{"formula": "AlCa₂Si", "case": "(010) film, thickness ≈ 11 Å, indices referred to the ordered cell, Zr substituted for the outermost Ca", "xc": "DFT-LDA", "work function φ [eV]": 3.79}
{"formula": "Pd₅Mo", "case": "(10-10) film, t_film ≈ 8 Å, surface ∥ parent {11-20}_hex, Pt replacing the outermost Pd", "xc": "SCAN+rVV10", "work function φ [eV]": 5.43}